Calculated properties

The Ga_Hf–V_O center in ordered Hf0.5Zr0.5O2 in Pc (O position, neighbour shell 2 Hf + 1 Zr averaging 2.11 Å, spin moment 1 μB at q = -2, 0 μB at q = -3) was studied in DFT-HSE06 (remark: it has rearranged away from the named sites; such energies were too low in their lab check), where its vertical absorption energy for exciting an electron from the defect at charge -3 to the conduction band equals 1.31 eV.
Within HISS, the point defect Mn_Ti in anatase titanium dioxide (spin state with total moment 4 μB for defect charge -1 and 5 μB for defect charge -2) (remark: such values missed their lab check) is found to have a vertical absorption energy for exciting an electron from the defect at charge -2 to the conduction band of 2.34 eV.
Within DD-r2SCAN, the point defect In_Hf in ferroelectric orthorhombic hafnium oxide (spin state with total moment 1 μB for defect charge -2 and 0 μB for defect charge -3) (remark: one charge is never the lowest (negative U); the same atoms are lower as another defect; such values missed their lab check) is found to have a vertical absorption energy for exciting an electron from the defect at charge -3 to the conduction band of 2.67 eV and an E_em for hole capture at q = -3 (vertical, if radiative) of 4.20 eV.